Simulation summary

wurtzite aluminum nitride (space group P6_3mc), As_Al defect, net magnetization 0 μB (q = +2), 1 μB (q = +1) by DD-r2SCAN (remark: one charge is never the lowest (negative U); such values missed their lab check) => vertical optical emission energy, conduction band to defect, charge +2 before capture 1.10 eV, vertical photoionization energy for electron emission from charge state +1 4.38 eV, vertical luminescence energy for valence-band hole capture, initial defect charge +1 2.27 eV, vertical hole photoionization energy of the defect in charge state +2 5.55 eV
baddeleyite-type hafnium oxide, C_O-V_O associate, 4-fold Hf-coordinated O site (mean distance 2.20 Å) and 3-fold Hf-coordinated O site (mean distance 2.08 Å), total magnetic moment 0 μB for q = +2 and 1 μB for q = +1, metastable configuration for q = +1 by DFT-r2SCAN (remark: it has rearranged away from the named sites; one charge is never the lowest (negative U); this method missed its lab check) => (+1/+2) double donor level above the valence band 3.63 eV, (+1/+2) double donor level below the conduction band 0.96 eV
rhodium aluminide (space group Pm-3m), vacancy-mediated migration of yttrium, substituting for Rh, as a complex with a vacant Rh site by RPBE on r2SCAN geometries (remark: not checked against measurements; an upper bound; activation energies built on it missed their lab check) => 3D migration barrier 3.33 eV, highest saddle-point energy for solute jumps, relative to the most stable solute–vacancy pair 1.72 eV
reaction Al(dmap)(CH3)2* → Al(dmap)(CH3)* + CH3* on Al-terminated θ-CuAl2(001) precovered with 3.3 dmap per nm², 1.83 nm² cell, dmap: 1-dimethylamino-2-propoxide by RPBE//rev-vdW-DF2 (remark: the surface itself rearranges; the layer rearranges into a higher form than its reference, and a lower one may exist) => E_TS − E(separately adsorbed products) 2.49 eV, TS energy vs. gas-phase reactant 3.97 eV
rutile (titanium dioxide), Ni_Ti defect, charge +1, spin 1/2, about C1 symmetry, nucleus: O with 1 Ni at 1.88 Å and 2 Ti at 1.90 to 2.07 Å, 2.62 Å from the atom with the most spin by PBEsol on HSE06 geometries (remark: this charge is never the stable one; the ground state is unsure) => ¹⁷O isotropic hyperfine coupling constant -0.85 MHz, anisotropic ¹⁷O hyperfine coupling constant b (A∥ = a + 2b) -2.83 MHz, e²qQ/h for ¹⁷O -6.53 MHz, atomic spin population (Voronoi partitioning) 0.013 electrons
second transition state in the aqueous cleavage of the Si-O bond of SiH(CH3)2-OSiH3 (a cluster model of a silylated oxide or low-k film) by F⁻, 3 further explicit waters, etchant at 1 mol/L, associative path; at this point: Si-O breaks by ωB97M-V/SMD//B3LYP-D4 => Wiberg bond index of the Si–O bond to the leaving group 0.07, intrinsic atomic orbital partial charge on the central silicon atom 1.45 e, q_IAO(leaving O) -1.05 e
Au (space group Fm-3m), B migration by the interstitial mechanism by DFT-r2SCAN (remark: this method missed its lab check on diffusivities) => classical energy barrier to three-dimensional migration (no ZPE) 0.63 eV, ZPE-corrected migration barrier for 3D diffusion 0.61 eV
diamond-cubic germanium (space group Fd-3m), Al_Ge-As_Ge associate, lowest-energy structure taken separately for each charge by DFT-r2SCAN => Ω_rel at q = 0 2.9 Å3, strain derivative of the formation energy in charge state 0 under tensile biaxial strain in the (001) plane -17 meV/%, rate of change of the formation energy with uniaxial-stress tensile strain along [110], q = 0, lowest value over orientations -10 meV/%, strain derivative of the defect formation energy for uniaxial stress along [110] (tensile strain positive), charge state 0, maximum over defect orientations -6 meV/%
niobium disilicide (space group P6_222), unsupported (0001) film with a thickness of 1.1 nm, made, 5 atomic layers thick, [10-10] transport direction, T = 300 K by PBEsol + non-self-consistent spin-orbit coupling on rescaled r2SCAN geometries (remark: not checked against measurements) => ballistic conductance per unit width at E − E_F = -0.2 eV 7.36 G₀/nm, ballistic conductance per unit width at E − E_F = -0.1 eV 7.46 G₀/nm, ballistic conductance per unit width at E − E_F = +0.1 eV 6.65 G₀/nm, ballistic conductance per unit width at E − E_F = +0.2 eV 6.57 G₀/nm
amorphous In-Ga-Zn oxide (In:Ga:Zn = 1:1:4), H atom (neighbours Zn at 1.64 Å (which has 3 O), Zn at 1.67 Å (4 O); nearest O at 2.63 and 2.77 Å) at interstitial H (charge -1; as H on metal; nearest metals Zn at 1.6 Å, Zn at 1.7 Å, Ga at 3.0 Å, Ga at 3.1 Å and Zn at 3.6 Å) by DFT-r2SCAN (remark: such values missed their lab check, which had only other elements; a learned potential made the glass; usually not the lowest form at this charge) => nuclear quadrupole coupling constant C_Q of ²H 0.071 MHz, η (EFG) 0.35
wurtzite gallium nitride, Cd_Ga-Sn_Ga associate, charge +1, spin 1/2, about Cs symmetry, nucleus: Ga with 4 N at 1.94 to 1.95 Å, 4.35 Å from the atom with the most spin, mean of 2 alike by DD-PBE0 on HSE06 geometries => C_Q(⁶⁹Ga) 2.81 MHz, atomic spin population (Voronoi partitioning) 0.000 electrons
pristine Al(111), C atom (in C6H7; bonded to H and 2 C, and to Al of the surface; one of 4 alike) of reacted Pt(MeCp)Me3 (split into C3H9Pt (on Al) and C6H7 (on Al)), coverage = 0.91/nm2 by r2SCAN ΔSCF on r2SCAN+rVV10 geometries (remark: its lab check passed, but had no case like this; other products may be lower) => C 1s BE (vs. E_F, one-point calibration to experiment) 284.92 eV
gas-phase oxidative addition of HF to PtCl2(CO) to form PtHCl2F(CO) by CCSD(T)//ωB97X-D3(BJ) (remark: the same calculation in ωB97M-V missed its lab check on activation energies; its basis overbinds saddles with such heavy atoms, so the barrier is probably too low) => enthalpy of the singlet transition state relative to the separated reactants at 298 K 114.4 kJ mol⁻¹
SnF4(001), reaction Sn* + 4 F* + 3 CF3COOH(g) → Sn vacancy + SnF(CF3COO)3(g) + 3 HF(g) at a top Sn atom (originally bonded to 6 F), A = 1.65 nm² per surface cell by r2SCAN+rVV10 (remark: this method missed its lab check on which materials etch) => overall reaction energy, normalised to the number of atoms removed 4.18 eV
RhCl3 on Rh(111) with 11.9 preadsorbed H atoms per nm², lateral cell area: 1.01 nm² by optB88-vdW//rev-vdW-DF2 (remark: the same calculation in rev-vdW-DF2 missed its lab check on clean surfaces; an adsorbed state may be short-lived; it may split as it lands) => shift in adsorption energy vs. the clean surface (positive if weaker) 1.14 eV
reaction MoCp2Cl2* → MoCp2Cl* + Cl* on Mo(110) precovered with 11.4 H per nm², lateral cell area: 1.75 nm² by harmonic transition-state theory on RPBE//rev-vdW-DF2 (remark: any barrier to entering the layer is left out; may be too fast, as any rise to the separated fragments isn't counted) => log10(reaction probability per collision from the gas) at 300 °C, site blocking by the layer ignored -0.1
HfF4(100), ligand transfer F* + BCl3 → Cl* + BFCl2, which hands Cl to a top Hf atom (originally bonded to 6 F), A = 1.52 nm² per surface cell by HSE06-D3(BJ)//r2SCAN+rVV10 (remark: not checked against measurements) => energy of the most stable bound state found, relative to the separated reactants -0.97 eV, reaction energy from the deepest bound state found to the separated products 0.58 eV
the reaction Cu(acac)2(g) → Cu(s) + 3/2 Hacac(g) + 1/2 CH2CO(g) + 1/2 C2H2(g) + 1/2 CO(g), Hacac: acetylacetone (enol), acac: acetylacetonate by rev-vdW-DF2 (remark: this method missed its lab check, putting depositions too far uphill) => electronic energy of reaction 1.64 eV, Gibbs reaction energy at 200 °C, all gases at 1 bar each -0.11 eV, Gibbs reaction energy at 300 °C, all gases at 1 bar each -0.43 eV, Gibbs reaction energy at 400 °C, all gases at 1 bar each -0.75 eV
molybdenum monocarbide (space group P-6m2), vacancy-mediated migration of tungsten, substituting for Mo, as a complex with a vacant Mo site by optB86b-vdW on r2SCAN geometries (remark: not checked against measurements; activation energies built on it missed their lab check) => in-plane migration barrier, (001) plane 3.43 eV, upper-bound activation energy for migration in three dimensions 3.49 eV, highest saddle-point energy for solute jumps, relative to the most stable solute–vacancy pair 3.43 eV
amorphous InZnO_x (In/Zn = 2/1), O atom (neighbours Zn at 2.09 Å (which has 5 O), Zn at 2.14 Å (5 O), In at 2.22 Å (6 O), In at 2.25 Å (5 O); 2.76 Å from the defect) at an O vacancy with one H 3.6 Å away (charge 0; as H on metal; the missing O was bonded to 3 In; the metals nearest to the vacant site are In at 2.0 Å, In at 2.0 Å, In at 2.7 Å, In at 3.4 Å and In at 3.5 Å) by DFT-r2SCAN (remark: a learned potential made the glass; it may ionize in a larger cell; this form is never the stable one in HSE06) => s-orbital spin population in the atom's PAW sphere 0.005 electrons, p component of the local spin magnetization in the PAW sphere 0.049 electrons
amorphous InGaO_x (In/Ga = 1/5), O atom (bonded to 1 In and 3 Ga; to 1 In and 2 Ga without the defect; 2.46 Å from the defect) at interstitial H (charge -1; as H on metal; nearest metals Ga at 1.9 Å, In at 1.9 Å, Ga at 3.0 Å, Ga at 3.2 Å and Ga at 3.5 Å) by HSE06 on r2SCAN geometries (remark: such values missed their lab check; a learned potential made the glass; usually not the lowest form at this charge) => ¹⁷O quadrupolar coupling constant C_Q 4.66 MHz
wurtzite ZnO (space group P6$_3$mc), K at the Zn position, charge 0, spin 1/2, about Cs symmetry, nucleus: Zn with 4 O at 1.95 to 1.98 Å, 4.67 Å from the atom with the most spin, mean of 2 alike by DFT-HSE06 => atomic spin population (Voronoi partitioning) 0.002 electrons, integrated p spin density inside the atomic PAW sphere 0.001 electrons, d-projected spin magnetization within the atom's PAW sphere 0.002 electrons
the third intermediate in the aqueous oxidation of the Si-H bond of SiH2(NH2)-H (a cluster model of hydrogen-rich nitride or polysilazane) by HO2⁻, 3 further explicit waters, etchant at 1 mol/L, multistep oxidation; at this point: adduct by ωB97M-V/SMD//B3LYP-D4 => Wiberg bond index of the Si–H bond to the leaving group 0.75, intrinsic atomic orbital partial charge on the central silicon atom 1.04 e, q_IAO(leaving H) -0.28 e
antimony telluride, recoil event initiated on the antimony sublattice, tetradymite, 6 × Te coordination, 140-atom box at 0 K, r2SCAN+rVV10 equilibrium lattice, recoil about 3° off [11-20] and 43° off a bond, impact parameter 0.2 Å to the Sb atom 4.3 Å downstream, one 7.57 eV trajectory by r2SCAN molecular dynamics => displacement of the primary knock-on atom from its lattice site at 865.28 fs 2.66 angstrom
amorphous InZnO_x (In/Zn = 1/3), In atom (with a share of the trapped electrons; neighbours O at 2.09, 2.17 and 2.23 Å; nearest metal Zn at 2.62 Å; 2.74 Å from the defect) at interstitial H (charge -1; as a hydroxyl; nearest metals Zn at 2.3 Å, Zn at 2.5 Å, Zn at 2.7 Å, In at 2.7 Å and In at 2.7 Å) by r2SCAN ΔSCF (remark: not checked against measurements; a learned potential made the glass; it may ionize in a larger cell; metals trap two of the electrons, and in HSE06 such forms are almost never as stable as charge +1; without the cell's charged background, about 0.2 eV higher per unit of positive charge) => In 3d core-level binding energy shift relative to the In average in the defect-free film -0.54 eV
RuSi (space group Pm-3m), Ni migration by the vacancy mechanism, on Ru's site, paired with a vacancy of Ru, rich limits set by the pure elements or spontaneous vacancies, ignoring other compounds by PBEsol on r2SCAN geometries (remark: the same calculation in r2SCAN missed its lab check; an upper bound; diffusion in real samples may be far faster) => Ru-rich activation energy for diffusion via equilibrium vacancies 4.89 eV, Si-rich activation energy for diffusion via equilibrium vacancies 3.97 eV
non-crystalline In–Ga–Zn oxide with [In]:[Ga]:[Zn] = 1:4:1, O atom (neighbours Ga at 1.81 Å (which has 4 O), Ga at 1.82 Å (4 O), Zn at 2.03 Å (5 O)), no defects, quench #3, broadening = 1 eV, energy calibrated to expt. ZnO peak by r2SCAN with a full core hole (remark: such values missed their lab check; a learned potential made the glass) => oxygen K-edge XAS onset (0.25 Mb cross-section threshold) 532.51 eV, center of mass of the O K-edge XAS spectrum between 528 and 548 eV 538.90 eV, location of the 1st of 3 maxima in the O K-edge absorption cross-section 535.6 eV, energy of the 2nd of 3 peaks in the O K-edge XANES 539.3 eV, energy of the 3rd of 3 peaks in the O K-edge XAS spectrum 545.2 eV
tetragonal (P42/nmc) ZrO2 co-doped with 3.12 at.% Si and 3.12 at.% Sn (cation basis), 0 GPa, Zr30SiSnO64 quasirandom supercell, single configuration by HSE06 on r2SCAN+rVV10 geometries (remark: not checked against measurements) => computed VBM–CBM gap (counting any defect levels) 5.62 eV
bare RuAl(110), ordered monolayer of the phosphonic acid C8H19O3P (R-PO(OH)2 → RPO3H* + ½ H2, R = octyl) by optB88-vdW on rev-vdW-DF2 geometries (remark: not checked against measurements; r2SCAN+rVV10's magnetism here may be an artefact; a small difference, which magnifies errors) => reaction energy ΔE_r per molecule inserted into the monolayer (from 3.19 to 3.99 molecules/nm², negative if downhill) -2.8 eV
CH3 adsorbed on Al-terminated γ-TiAl(110) precovered with 17.5 F per nm², 1.37 nm² cell by RPBE//rev-vdW-DF2 (remark: the same calculation in rev-vdW-DF2 missed its lab check on clean surfaces; the surface itself rearranges; the layer rearranges into a lower form than its reference; the layer has a lower arrangement that the search missed; the search may have missed a lower arrangement of the layer; may include a further rebuilding of the surface) => ΔE_ads (negative for stable adsorption) -2.15 eV, shift in adsorption energy vs. the clean surface (positive if weaker) -0.58 eV
O-deficient site (V_O) with added H close to the a-HfO2/a-SiO2 interface, a-HfO2 side of interface 1, d = 0.3 Å by HISS (remark: one site in one model; its depth differs with its charge; not checked against measurements) => binding energy of H relative to a free H atom (positive if bound), charge state -1 before and after binding 3.48 eV, E_b(H) at E_F = E_C of a-HfO2 (vs. free H atom, E_b > 0 means bound) 2.83 eV
Si2N2O (space group Cmc21), C on N's site next to N on O's site, charge -1, spin 1/2, about C1 symmetry, nucleus: Si with 4 N at 1.62 to 1.77 Å, 4.38 Å from the atom with the most spin by PBEsol on HSE06 geometries => atomic spin population (Voronoi partitioning) 0.013 electrons